Calculated properties

DFT (LDA) predicts that InRu₃Y₄ in P4/mmm, tetragonal has a cell volume per atom of 20 Å³/atom. r2SCANh predicts that Hg₄BeSe₅ in I-4, tetragonal has a calculated E_gap of 0.6 eV.